According to PBE, IrCo (P63/mmc) (+1.2% biaxial strain in the (0001) plane) (remark: not the ground state) has a net moment of 0.88 μB per atom. At the PBE+U level, KCrAsO4 (Pna21) shows a net moment of 0.00 μB per atom.